Sb (C2/m) / r2SCAN+D3(BJ) / ρ_calc 6.583 g/cc / mean nearest-neighbor separation 2.906 Å / lattice parameter a 7.497 Å / b 4.308 Å / c-axis length 4.552 Å / angle between the a and c axes of the conventional cell 123.3 deg; vs lab value: Sb (R-3m): density = 6.69 g/cm³ (300 K)
Ga₂Np (Fd3̄m, #227) / PBEsol / ρ_calc 11.47 g/cc / mean nearest-neighbor separation 2.835 Å / lattice parameter a 7.582 Å / ⟨d⟩ from the Ga site to its 6 NNs 2.681 Å
Cd5HgS3Te3 (Cm) / HSE06 / ρ_calc 5.697 g/cc / mean nearest-neighbor separation 2.622 Å / lattice parameter a 16.30 Å / b 4.409 Å / c-axis length 10.45 Å / angle between the a and c axes of the conventional cell 105.5 deg
RhCuZrMg (P4̄2m, #111) / r2SCAN / ρ_calc 7.149 g/cc / mean nearest-neighbor separation 2.715 Å / lattice parameter a 6.396 Å / c-axis length 6.404 Å / ⟨d⟩ from the Cu site to its 8 NNs 2.772 Å
Zn₆FeIr (Pmm2, #25) / r2SCAN (remark: not the ground state) / ρ_calc 9.864 g/cc / mean nearest-neighbor separation 2.584 Å / lattice parameter a 4.264 Å / b 5.225 Å / c-axis length 4.839 Å / ⟨d⟩ from the Fe site to its 12 NNs 2.669 Å
Pd₃C (R3̄c, #167) / r2SCAN / ρ_calc 10.41 g/cc / mean nearest-neighbor separation 2.064 Å / lattice parameter a 5.074 Å / c-axis length 14.21 Å / ⟨d⟩ from the Pd site to its 2 NNs 2.064 Å
ZrCo6Pb4Si2 (P-6m2) / PBEsol / ρ_calc 11.17 g/cc / mean nearest-neighbor separation 2.580 Å / lattice parameter a 5.239 Å / c-axis length 8.316 Å / Pb-site bond distance averaged over the first neighbor shell 2.666 Å
Bi₄Ga₂MgSrBa (Cm, #8) / r2SCAN / ρ_calc 7.251 g/cc / mean nearest-neighbor separation 3.013 Å / lattice parameter a 17.04 Å / b 4.944 Å / c-axis length 7.162 Å / angle between the a and c axes of the conventional cell 111.6 deg
GeH₃BCl₅NSi (P2₁/m, #11) / r2SCAN+D3(BJ) / ρ_calc 2.136 g/cc / mean nearest-neighbor separation 1.685 Å / lattice parameter a 7.511 Å / b 6.884 Å / c-axis length 9.208 Å / angle between the a and c axes of the conventional cell 92.58 deg
Au2SnSb (P-6m2) / r2SCAN / ρ_calc 11.23 g/cc / mean nearest-neighbor separation 2.843 Å / lattice parameter a 4.399 Å / c-axis length 5.598 Å / ⟨d⟩ from the Au site to its 8 NNs 2.875 Å
Cr₂Nb₅ (R3̄m, #166) / r2SCAN / ρ_calc 8.389 g/cc / mean nearest-neighbor separation 2.647 Å / lattice parameter a 4.492 Å / c-axis length 19.32 Å / ⟨d⟩ from the Cr site to its 8 NNs 2.708 Å
Pb₂SnMg₃As₃Sb₃ (Cm, #8) / r2SCAN / ρ_calc 5.200 g/cc / mean nearest-neighbor separation 2.673 Å / lattice parameter a 7.753 Å / b 13.43 Å / c-axis length 7.783 Å / angle between the a and c axes of the conventional cell 109.5 deg
Au₄NbCd₃ (P4/mmm, #123) / PBEsol / ρ_calc 14.15 g/cc / mean nearest-neighbor separation 2.900 Å / lattice parameter a 2.978 Å / c-axis length 16.12 Å / ⟨d⟩ from the Cd site to its 12 NNs 2.949 Å
Bi₄MgSrO₈ (Cm, #8) / r2SCAN+D3(BJ) / ρ_calc 7.608 g/cc / mean nearest-neighbor separation 2.078 Å / lattice parameter a 19.04 Å / b 4.340 Å / c-axis length 5.702 Å / angle between the a and c axes of the conventional cell 94.62 deg
SnAgAs (C2, #5) / r2SCAN / ρ_calc 6.611 g/cc / mean nearest-neighbor separation 2.558 Å / lattice parameter a 7.593 Å / b 6.661 Å / c-axis length 6.760 Å / angle between the a and c axes of the conventional cell 117.6 deg
TaNO₂F₆ (C2/m, #12) / r2SCAN+D3(BJ) / ρ_calc 4.261 g/cc / mean nearest-neighbor separation 1.677 Å / ⟨d⟩ from the Ta site to its 6 NNs 1.912 Å